Computed values

At the r²SCAN level, trigonal GaAl3P3Sb [P3m1, no. 156] shows an a-axis length of 3.975 Å and a c lattice constant of 13.16 Å.
According to r²SCAN, ZrTiZnGa [I-4m2] has an a-axis length of 4.181 Å, a c lattice constant of 7.740 Å, a ρ_calc of 6.732 g/cc, a mean distance to the closest neighbouring atom of 2.848 Å and a shortest interatomic distance of 2.848 Å.
At the r²SCAN level, substitutional sulfur on the phosphorus site in tetragonal SrScP [P4/nmm, no. 129] (1-in-8 replacement) shows an a-axis length of 4.172 Å, a c lattice constant of 9.814 Å, a ⟨d⟩ from the doped site to its 4 NNs of 2.672 Å and a relative change in volume per atom of -0.323 %.
According to r²SCAN, substitutional molybdenum on the nickel site in trigonal Ni2In3 [P-3m1, no. 164] (1-in-12 replacement) has an a-axis length of 4.417 Å, a c lattice constant of 5.320 Å, a ⟨d⟩ from the doped site to its 11 NNs of 2.800 Å and a relative change in volume per atom of 2.166 %.